* MoSe4Cl (No. 2): r²SCAN+rVV10 volume 24.2 Å³ per atom
* CsIn7S9 (No. 59): r²SCAN+rVV10 volume 25.7 Å³ per atom